DFT results

Crystal	Space group	Case	Method	Remark	Result
monoclinic ZrO2	P21/c	F on O's site, charge 0, spin 1/2, on the O site with 3 Zr at a mean 2.09 Å, about C1 symmetry, nucleus: Zr with 7 O at 2.06 to 2.25 Å, 3.41 Å from the atom with the most spin	DD-PBE0 on HSE06 geometries	not checked against measurements	quadrupole coupling eQVzz/h of ⁹¹Zr -26.1 MHz
SiO2 (amorphous, 4.1 surface F per nm²)	-	O atom (in C3H6O; bonded to C, and to Si of the surface) of reacted acetone (inserted into a surface Si-O bond), areal coverage of 0.69 per square nanometer	PBEsol ΔSCF on r2SCAN+rVV10 geometries	its lab check passed, but had no case like this; one small patch, and a learned potential made the glass; the surface is metastable, as it has a lower form; other products may be lower	core-level O 1s binding energy (from the vacuum level of the adsorbate-free surface, calibrated to one measured line) 538.28 eV; core-level O 1s binding-energy shift (relative to the substrate's own line) -0.50 eV
surface decomposition of AlH3Cl* to AlH3* + Cl* on the Al termination of θ-CuAl2(001)	-	-	r2SCAN+rVV10//rev-vdW-DF2	the same calculation in rev-vdW-DF2 missed its lab check	activation barrier from the adsorbed reactant 0.43 eV
the reaction acac* + N2H4* → Hacac* + NH2NH* on Rh(111)	-	Hacac: acetylacetone (enol), acac: acetylacetonate	RPBE//rev-vdW-DF2	not checked against measurements	reaction energy (each species adsorbed separately) -0.22 eV